First-principles data

GGA-PBE predicts that BaB$_2$S$_4$ in Cc has a computed band gap of 2.70 eV. r²SCAN+rVV10 gives Mn$_3$Rh$_3$IrSb in R3m a computed band gap of 0.00 eV.